DFT results

aqueous-phase reaction of HF2⁻ with SiH(SiH3)2-SiH3 (Si cluster model) that breaks the Si-Si bond, 2 extra explicit H2O, [etchant] = 1 M, associative pathway; ωB97M-V/SMD//B3LYP-D4 (remark: this method missed its lab check; the change with temperature is unreliable); Gibbs energy barrier at 80 °C (largest rise from the reactants or any minimum reached first) 110.5 kJ/mol; log10 of the Eyring rate per bond in s⁻¹ (80 °C, 1 mol/L of etchant) -3.5
B-O bond cleavage in the borosilicate glass cluster model B(OH)F-OSi(OH)3 by HF together with HCl in aqueous solution, extra explicit H2O: 3, etchant: 1 mol/L, preassociated, mechanism: associative; ωB97M-V/SMD//B3LYP-D4 (remark: this method missed its lab check; the change with temperature is unreliable; rough, as its top isn't a saddle); Gibbs energy barrier at 80 °C (largest rise from the reactants or any minimum reached first, even off the path) 39.8 kJ/mol; log10 of the Eyring rate per bond in s⁻¹ (80 °C, 1 mol/L of preassociated etchant) 7.0
the aqueous cleavage of the Si-N bond of Si(OH)2F-NHSiH3 (a cluster model of silicon nitride) by F⁻ with NH4⁺, 3 further explicit waters, etchant at 1 mol/L, its parts already together, associative path; ωB97M-V/SMD//B3LYP-D4 (remark: this method missed its lab check; the change with temperature is unreliable; ωB97M-V's Si-N barriers are far below those from measured etch rates); Gibbs energy barrier at 80 °C (largest rise from the reactants or any minimum reached first) 37.5 kJ/mol; log10 of the Eyring rate per bond in s⁻¹ (80 °C, 1 mol/L of preassociated etchant) 7.3
the aqueous oxidation of the Si-H bond of SiH(GeH3)2-H (a cluster model of SiGe) by H2O2 with NH3, 3 further explicit waters, etchant at 1 mol/L, its parts already together, multistep oxidation; ωB97M-V/SMD//B3LYP-D4 (remark: this method missed its lab check; the change with temperature is unreliable); Gibbs energy barrier at 80 °C (largest rise from the reactants or any minimum reached first) 128.3 kJ/mol; log10 of the Eyring rate per bond in s⁻¹ (80 °C, 1 mol/L of preassociated etchant) -6.1
the aqueous cleavage of the Al-O bond of AlCl2(H2O)-OAl(OH)2(H2O) (a cluster model of Al2O3) by OH⁻, 3 further explicit waters, etchant at 1 mol/L, hydrolysis; ωB97M-V/SMD//B3LYP-D4 (remark: this method missed its lab check; the change with temperature is unreliable; the metal has fewer neighbors than in many solids, so may react far more easily than its film; the metal may hold too few waters; ωB97M-V's barriers on metals are below measured ones; forms with a further bridge, which can be much lower, were left out); Gibbs energy barrier at 80 °C (largest rise from the reactants or any minimum reached first) 30.0 kJ/mol; log10 of the Eyring rate per bond in s⁻¹ (80 °C, 1 mol/L of etchant) 8.4
In–O bond-breaking step in the wet etching of In2O3 (modeled by the In(OH)2(H2O)-OIn(OH)2(H2O) cluster) by CH3COOH(aq), explicit solvation by 3 further H2O, 1 mol dm⁻³ etchant, mechanism in which the metal first coordinates the new ligand; ωB97M-V/SMD//B3LYP-D4 (remark: this method missed its lab check; the change with temperature is unreliable; the metal has fewer neighbors than in many solids, so may react far more easily than its film; the metal may hold too few waters; ωB97M-V's barriers on metals are below measured ones; forms with a further bridge, which can be much lower, were left out); Gibbs energy barrier at 80 °C (largest rise from the reactants or any minimum reached first) 39.0 kJ/mol; log10 of the Eyring rate per bond in s⁻¹ (80 °C, 1 mol/L of etchant) 7.1
NH2O⁻-induced Ge–Ge cleavage of GeH(OH)2-GeH3 in water (cluster model for Ge), 3 extra explicit H2O, [etchant] = 1 M, associative pathway; ωB97M-V/SMD//B3LYP-D4 (remark: this method missed its lab check; the change with temperature is unreliable; ωB97M-V's barriers for Ge and SiGe are far above those from measured etch rates); Gibbs energy barrier at 80 °C (largest rise from the reactants or any minimum reached first) 80.5 kJ/mol; log10 of the Eyring rate per bond in s⁻¹ (80 °C, 1 mol/L of etchant) 1.0
HF-mediated hydrolysis of the Si–Br bond on halogen-etched silicon in aqueous media (cluster model: SiH2(SiH3)–Br), 3 extra explicit H2O, [etchant] = 1 M, associative pathway; ωB97M-V/SMD//B3LYP-D4 (remark: this method missed its lab check; the change with temperature is unreliable; another of the molecules may react from a side branch more easily; rough, as its top isn't a saddle); Gibbs energy barrier at 80 °C (largest rise from the reactants or any minimum reached first) 41.3 kJ/mol; log10 of the Eyring rate per bond in s⁻¹ (80 °C, 1 mol/L of etchant) 6.8
cleavage of the Si–N bond in the cluster model Si(SiH3)2(NH2)–NHSiH3 of silicon-rich nitride by the anion OH⁻ in water, 3 extra explicit H2O, [etchant] = 1 M, associative pathway; ωB97M-V/SMD//B3LYP-D4 (remark: this method missed its lab check; the change with temperature is unreliable; ωB97M-V's Si-N barriers are far below those from measured etch rates); Gibbs energy barrier at 80 °C (largest rise from the reactants or any minimum reached first) 65.5 kJ/mol; log10 of the Eyring rate per bond in s⁻¹ (80 °C, 1 mol/L of etchant) 3.2
Al–N bond oxidation in AlCl2(H2O)-NH2 (AlN cluster model) by aqueous H2O2, with 3 extra water molecules treated explicitly, 1 mol L⁻¹ etchant, oxidation via a multistep mechanism; ωB97M-V/SMD//B3LYP-D4 (remark: this method missed its lab check; the change with temperature is unreliable; B3LYP-D4 and ωB97M-V disagree, so the saddle may be misplaced; probably too high, as this functional overestimates saddles with a long O-O bond; the metal has fewer neighbors than in many solids, so may react far more easily than its film; the metal may hold too few waters; ωB97M-V's barriers on metals are below measured ones); Gibbs energy barrier at 80 °C (largest rise from the reactants or any minimum reached first) 170.1 kJ/mol; log10 of the Eyring rate per bond in s⁻¹ (80 °C, 1 mol/L of etchant) -12.3
aqueous cleavage of the Si-N bond of Si(SiH3)3-NHSiH3 (a cluster model of silicon-rich nitride) by F⁻, 3 extra explicit H2O, [etchant] = 1 M, associative pathway; ωB97M-V/SMD//B3LYP-D4 (remark: this method missed its lab check; the change with temperature is unreliable; the vibrations don't confirm a saddle; ωB97M-V's Si-N barriers are far below those from measured etch rates); Gibbs energy barrier at 80 °C (largest rise from the reactants or any minimum reached first) 85.3 kJ/mol; log10 of the Eyring rate per bond in s⁻¹ (80 °C, 1 mol/L of etchant) 0.3
Si–C bond cleavage in the low-k organosilicate cluster model Si(OSiH3)(OH)2–CH3 by OH⁻ with N(CH3)4⁺ in aqueous solution, extra explicit H2O: 3, etchant: 1 mol/L, preassociated, mechanism: associative; ωB97M-V/SMD//B3LYP-D4 (remark: this method missed its lab check; the change with temperature is unreliable; B3LYP-D4 and ωB97M-V disagree, so the saddle may be misplaced); Gibbs energy barrier at 80 °C (largest rise from the reactants or any minimum reached first) 131.5 kJ/mol; log10 of the Eyring rate per bond in s⁻¹ (80 °C, 1 mol/L of preassociated etchant) -6.6
Si-Si bond cleavage in Si(OH)3-SiF3 (a cluster model of silicon) by F⁻ in aqueous solution, 3 extra explicit H2O, [etchant] = 1 M, associative pathway; ωB97M-V/SMD//B3LYP-D4 (remark: this method missed its lab check; the change with temperature is unreliable); Gibbs energy barrier at 80 °C (largest rise from the reactants or any minimum reached first) 34.7 kJ/mol; log10 of the Eyring rate per bond in s⁻¹ (80 °C, 1 mol/L of etchant) 7.7
OH⁻-mediated Si–N bond breaking in the Si(OH)3-NHSiH3 cluster model of silicon nitride in water, +1 explicit H2O, [etchant] = 1 M, associative route; ωB97M-V/SMD//B3LYP-D4 (remark: this method missed its lab check; the change with temperature is unreliable; with so few waters the barrier may be far off; ωB97M-V's Si-N barriers are far below those from measured etch rates); Gibbs energy barrier at 80 °C (largest rise from the reactants or any minimum reached first) 53.4 kJ/mol; log10 of the Eyring rate per bond in s⁻¹ (80 °C, 1 mol/L of etchant) 5.0
aqueous Si–Ge hydrolysis (cluster: Si(GeH3)3-GeH3, model for: SiGe, reagent: H2O, assisting species: H3PO4), 3 extra explicit H2O, [etchant] = 1 M, direct route, no adduct; ωB97M-V/SMD//B3LYP-D4 (remark: this method missed its lab check; the change with temperature is unreliable; rough, as its top isn't a saddle; ωB97M-V's barriers for Ge and SiGe are far above those from measured etch rates); Gibbs energy barrier at 80 °C (largest rise from the reactants or any minimum reached first) 150.1 kJ/mol; log10 of the Eyring rate per bond in s⁻¹ (80 °C, 1 mol/L of etchant) -9.3; Gibbs energy barrier at 160 °C (largest rise from the reactants or any minimum reached first) 165.9 kJ/mol; log10 of the Eyring rate per bond in s⁻¹ (160 °C, 1 mol/L of etchant) -7.1
aqueous cleavage of the Zr-O bond of Zr(OSiH3)2(OH)-OSiH3 (a cluster model of a silicate of Zr) by acid hydrolysis with H3O⁺, hydrolytic pathway, 1 M etchant, 3 added explicit waters; ωB97M-V/SMD//B3LYP-D4 (remark: this method missed its lab check; the change with temperature is unreliable; the metal has fewer neighbors than in many solids, so may react far more easily than its film; the metal may hold too few waters; ωB97M-V's barriers on metals are below measured ones; forms with a further bridge, which can be much lower, were left out); Gibbs energy barrier at 80 °C (largest rise from the reactants or any minimum reached first) 46.0 kJ/mol; log10 of the Eyring rate per bond in s⁻¹ (80 °C, 1 mol/L of etchant) 6.1; Gibbs energy barrier at 160 °C (largest rise from the reactants or any minimum reached first) 45.3 kJ/mol; log10 of the Eyring rate per bond in s⁻¹ (160 °C, 1 mol/L of etchant) 7.5
Si–Si bond cleavage in the silicon cluster model Si(OH)3-Si(OH)3 by OH⁻ in aqueous solution, 3 extra explicit H2O, [etchant] = 1 M, associative pathway; ωB97M-V/SMD//B3LYP-D4 (remark: this method missed its lab check; the change with temperature is unreliable; B3LYP-D4 and ωB97M-V disagree, so the saddle may be misplaced); Gibbs energy barrier at 80 °C (largest rise from the reactants or any minimum reached first) 47.3 kJ/mol; log10 of the Eyring rate per bond in s⁻¹ (80 °C, 1 mol/L of etchant) 5.9
the aqueous cleavage of the Sc-O bond of Sc(OH)F(H2O)-OSc(OH)2(H2O) (a cluster model of Sc2O3) by HF, 3 further explicit waters, etchant at 1 mol/L, a path on which the metal first binds the new group; ωB97M-V/SMD//B3LYP-D4 (remark: this method missed its lab check; the change with temperature is unreliable; the metal has fewer neighbors than in many solids, so may react far more easily than its film; the metal may hold too few waters; ωB97M-V's barriers on metals are below measured ones; forms with a further bridge, which can be much lower, were left out); Gibbs energy barrier at 80 °C (largest rise from the reactants or any minimum reached first) 52.3 kJ/mol; log10 of the Eyring rate per bond in s⁻¹ (80 °C, 1 mol/L of etchant) 5.1
the aqueous cleavage of the Si-O bond of Si(CH=CH2)(CH3)2-OSiH3 (a cluster model of a silylated oxide or low-k film) by water (helped by H3PO4), 3 further explicit waters, etchant at 1 mol/L, associative path; ωB97M-V/SMD//B3LYP-D4 (remark: this method missed its lab check; the change with temperature is unreliable); Gibbs energy barrier at 80 °C (largest rise from the reactants or any minimum reached first) 113.4 kJ/mol; log10 of the Eyring rate per bond in s⁻¹ (80 °C, 1 mol/L of etchant) -3.9; Gibbs energy barrier at 160 °C (largest rise from the reactants or any minimum reached first) 129.5 kJ/mol; log10 of the Eyring rate per bond in s⁻¹ (160 °C, 1 mol/L of etchant) -2.7
splitting of the Mo–N bond of MoO2(OH)-NHMoO2OH (a molecular model of the oxidised surface of molybdenum nitride) on reaction with HF in water, explicit solvation by 3 further H2O, 1 mol dm⁻³ etchant, mechanism in which the metal first coordinates the new ligand; ωB97M-V/SMD//B3LYP-D4 (remark: this method missed its lab check; the change with temperature is unreliable; the metal has fewer neighbors than in many solids, so may react far more easily than its film; the metal may hold too few waters; ωB97M-V's barriers on metals are below measured ones; forms with a further bridge, which can be much lower, were left out); Gibbs energy barrier at 80 °C (largest rise from the reactants or any minimum reached first) 20.6 kJ/mol; log10 of the Eyring rate per bond in s⁻¹ (80 °C, 1 mol/L of etchant) 9.8
combined attack of HF and H3O⁺ in water that cleaves the Zr–N bond of the oxidized zirconium nitride surface model ZrF3-NHZr(OH)3, 3 additional explicit water molecules, 1 M preassociated etchant, incoming ligand binds to the metal first; ωB97M-V/SMD//B3LYP-D4 (remark: this method missed its lab check; the change with temperature is unreliable; the metal has fewer neighbors than in many solids, so may react far more easily than its film; the metal may hold too few waters; ωB97M-V's barriers on metals are below measured ones; forms with a further bridge, which can be much lower, were left out); Gibbs energy barrier at 80 °C (largest rise from the reactants or any minimum reached first) 45.6 kJ/mol; log10 of the Eyring rate per bond in s⁻¹ (80 °C, 1 mol/L of preassociated etchant) 6.1
the aqueous cleavage of the Si-Ge bond of Si(OH)F2-GeH3 (a cluster model of SiGe) by HF2⁻, 3 further explicit waters, etchant at 1 mol/L, associative path; ωB97M-V/SMD//B3LYP-D4 (remark: this method missed its lab check; the change with temperature is unreliable; ωB97M-V's barriers for Ge and SiGe are far above those from measured etch rates); Gibbs energy barrier at 80 °C (largest rise from the reactants or any minimum reached first) 44.2 kJ/mol; log10 of the Eyring rate per bond in s⁻¹ (80 °C, 1 mol/L of etchant) 6.3
aqueous cleavage of the Si-Si bond of SiH(OSiH3)(SiH3)-SiH3 (a cluster model of silicon's native oxide) by F⁻ with NH4⁺, extra explicit H2O: 3, etchant: 1 mol/L, preassociated, mechanism: associative; ωB97M-V/SMD//B3LYP-D4 (remark: this method missed its lab check; the change with temperature is unreliable); Gibbs energy barrier at 80 °C (largest rise from the reactants or any minimum reached first) 83.1 kJ/mol; log10 of the Eyring rate per bond in s⁻¹ (80 °C, 1 mol/L of preassociated etchant) 0.6
Ge-Ge bond oxidation of GeH(GeH3)(OH)-GeH3 (germanium cluster model) by peracetic acid with HF in aqueous solution, stepwise oxidation by 1 molar preassociated etchant with 3 added explicit waters; ωB97M-V/SMD//B3LYP-D4 (remark: this method missed its lab check; the change with temperature is unreliable; B3LYP-D4 and ωB97M-V disagree, so the saddle may be misplaced; probably too high, as this functional overestimates saddles with a long O-O bond; ωB97M-V's barriers for Ge and SiGe are far above those from measured etch rates); Gibbs energy barrier at 80 °C (largest rise from the reactants or any minimum reached first) 119.6 kJ/mol; log10 of the Eyring rate per bond in s⁻¹ (80 °C, 1 mol/L of preassociated etchant) -4.8